Calculated properties

compound & symmetry & case & method & remark & result \\
\hline
N$_{2}$H$_{4}$(ads) → 2 NH$_{2}$(ads) on Ru(0001) with 5.9 preadsorbed Cl atoms per nm² & - & 1.02 nm² cell & r2SCAN+rVV10//rev-vdW-DF2 & the same calculation in rev-vdW-DF2 missed its lab check on clean surfaces' barriers; any barrier to entering the layer is left out & transition-state energy relative to the gas-phase reactant -1.41 eV \\
corundum (Al$_{2}$O$_{3}$) & - & Mg on the Al site paired with Zn on the Al site ($\mathrm{Mg_{Al}}$–$\mathrm{Zn_{Al}}$), charge 0, spin 1, about C1 symmetry, nucleus: O with 3 Al at 1.86 to 1.95 Å and 1 Zn at 2.07 Å, 2.55 Å from the atom with the most spin & DFT-HSE06 & - & oxygen-17 hyperfine interaction tensor eigenvalue closest to zero 1.28 MHz; ¹⁷O principal hyperfine coupling constant (middle by magnitude) -4.68 MHz; ¹⁷O HFC principal value A$_{ii}$ (greatest in magnitude) -36.3 MHz; core spin-polarisation contribution to A$_{iso}$(¹⁷O) 11.9 MHz \\
α-cristobalite SiO2(101) with 4.9 Cl per nm² & - & C atom (in CH3; bonded to 3 H, and to Si of the surface) of reacted AlMe3 (split into C2H6AlCl (with Cl from the slab, with no bond to the surface) and CH3 (on Si)), coverage 0.61 per nm² & PBEsol ΔSCF on r2SCAN+rVV10 geometries & its lab check passed, but had no case like this; other products may be lower & E$_{B}$(C 1s) (adsorbate-free surface E$_{vac}$ = 0, calibrated to one experimental line) 289.68 eV \\
monoclinic HfO$_{2}$ & - & N on the O site paired with an O vacancy defect ($\mathrm{N_{O}}$–$\mathrm{Vac_{O}}$), on the O site with 4 Hf neighbours at a mean 2.20 Å and the O site with 4 Hf neighbours at a mean 2.20 Å, net spin 1 μB at charge 0 and 0 μB at charge -1, in a metastable form at charge 0 & DFT-HSE06 & such energies were too low in their lab check & vertical emission energy for recombination of a conduction band electron with the defect in charge state 0 0.79 eV; E$_{abs}$ for electron photoemission to the conduction band from q = -1 (vertical) 2.71 eV \\
amorphous indium gallium zinc oxide with an atomic ratio of In:Ga:Zn = 1:2:1 & - & O atom (neighbours Ga at 1.85 Å (which has 4 O), Ga at 1.87 Å (4 O), Zn at 1.94 Å (3 O); 2.62 Å from the defect) at an O vacancy (charge 0; the missing O was bonded to 2 In, 1 Ga and 1 Zn; nearest metals Zn at 1.7 Å, In at 2.1 Å, In at 2.1 Å, Ga at 2.5 Å and In at 3.3 Å) & LAK ΔSCF on r2SCAN geometries & not checked against measurements; a learned potential made the glass & O 1s XPS binding energy shift vs. the mean over O atoms in the defect-free film 0.15 eV \\
GaInZnO$_{4}$ & R3m, no. 160 & Ca on the Zn site ($\mathrm{Ca_{Zn}}$), ordered model, neutral, 1e20 defects/cm³, averaged over directions & r2SCAN + T-matrix and Boltzmann transport & this method missed its lab check; the real, disordered material conducts heat much less well; probably a little high, from the phonon mesh & relative decrease in lattice thermal conductivity κ$_{L}$ at room temperature 11 %; extra thermal resistivity at room temperature 5.1 m K/kW \\
a regular In-O bond near the interface of Al2O3 on cation-terminated In0.5Ga0.5As(001) & - & 0.5 Å into the amorphous Al2O3 from interface 1, the upper cation-terminated (001) face of In0.5Ga0.5As against Al2O3, total charge 0, reaction: among the atoms of In-O + H2, a step that breaks As-In, As-In, Ga-O, In-O and H-H and forms In-O, In-O, Ga-H and O-H & HISS & one path at one site in one model; a more direct path may be much lower; not checked against measurements & forward barrier height 0.67 eV \\
pristine bixbyite-type In$_{2}$O$_{3}$(111) & - & O atom (bonded to H and C, and to In of the surface; donating an H bond to O) of intact adsorbed iPrOH, coverage 0.56 per nm² & r2SCAN+rVV10 & - & interatomic distance between bonded O and H atoms 1.00 angstrom; interatomic distance between bonded O and C atoms 1.45 angstrom; O–In bond length to the surface 2.39 angstrom; H···O distance as donor D in D–H···O 1.77 angstrom; vertical position with respect to the top non-H surface atom prior to adsorption 0.9 angstrom \\
4H-SiC & - & Ga on the C site ($\mathrm{Ga_{C}}$), 4H polytype, hexagonal (h) C site, charge +2, 3 unpaired electrons & r2SCAN + T-matrix & not checked against measurements; the defect's scattering is probably a little low; a charged defect's resonance can depend on the cell's size; leaves out scattering by the defect's spin or reorientation & frequency of the lowest phonon-scattering resonance, sharp or broad, determined from scattering phase shifts 4.2 THz \\
amorphous InZnO_x (In/Zn = 1/1) & - & O atom (bonded to 1 In and 3 Zn; 2.72 Å from the defect) at an O vacancy holding one H (charge +1; as H on metal; the missing O was bonded to 3 In; nearest metals In at 1.9 Å, In at 2.3 Å, In at 2.6 Å, Zn at 3.3 Å and Zn at 3.3 Å) & LAK on r2SCAN geometries & such values missed their lab check; a learned potential made the glass; includes a lasting rearrangement of the glass & oxygen-17 quadrupolar coupling C_Q 1.11 MHz \\
HfSSe (Se-Hf-S from the top) on GaSe in the AbbA CaB stacking & - & sites lettered from the bottom, anions in capitals, strained to a common lattice & rev-vdW-DF2 & not checked against measurements & E$_{VBM}$ − E$_{vac}$ (top side) -5.982 eV; conduction band minimum relative to the top vacuum level -5.196 eV \\
gaseous MoO2H(iPr-amd) & - & name: (N,N'-diisopropylacetamidinato)hydridodioxomolybdenum & binary-encounter-Bethe (BEB) theory on G0W0 levels//ωB97X-D3(BJ) & not checked against measurements & electron-impact total ionization cross section (TICS) at 70 eV 34.3 Å²; electron-impact total ionization cross section (TICS) at 100 eV 33.8 Å²; electron-impact total ionization cross section (TICS) at 200 eV 27.3 Å²; electron-impact total ionization cross section (TICS) at 500 eV 16.3 Å²; electron-impact total ionization cross section (TICS) at 1000 eV 9.91 Å² \\
initially clean rutile GeO$_{2}$(110) with 2.8 adsorbed HCl molecules per nm² & - & 1.07 nm² cell & r2SCAN+rVV10 & from a provisional projection; sensitive to the slab's thickness & mean ICOHP per H-O bond, added H with 1 O neighbors -8.82 eV; average covalent bond order ICOBI between H and O for newly added H bonded to 1 O 0.72 \\
zincite (ZnO) & - & In on the Zn site paired with N on the O site ($\mathrm{In_{Zn}}$–$\mathrm{N_{O}}$), in its lowest form at each charge & HSEsol & not checked against measurements & relaxation volume for q = +1, E$_{F}$ at the VBM 9.3 Å³; relaxation volume (charge state +1, electron reservoir at the CBM) 11.6 Å³; formation energy shift per percent of tensile biaxial (001) strain, q = +1, at E$_{F}$ = E$_{V}$ -156 meV/%; strain sensitivity of the defect formation energy under [100] uniaxial tensile stress, signed minimum over orientations (q = +1, Fermi level at VBM) -48 meV/%; max. dE_f/dε over orientations (uniaxial stress ∥ [100], tensile ε > 0, q = +1, E$_{F}$ = E$_{VBM}$) -40 meV/% \\
SiH$_{2}$I$_{2}$* → SiHI$_{2}$* + H* step on a NiSi(111) slab with Ni/Si termination and 1.3 iPr-amd per nm² already adsorbed & - & 1.54 nm² cell, iPr-amd: N,N'-diisopropylacetamidinate & RPBE//rev-vdW-DF2 & - & reverse activation energy relative to the separately adsorbed products 1.30 eV \\
second transition state in the aqueous cleavage of the Ge-Ge bond of Ge(GeH3)(OH)F-GeH3 (a cluster model of germanium) by water & - & 3 further explicit waters, in pure water, associative path; at this point: Ge-Ge breaks & B3LYP-D4/C-PCM & - & internuclear distance of the scissile Ge–Ge bond to the leaving group 3.645 angstrom; imaginary frequency (absolute value) 30 cm⁻¹ \\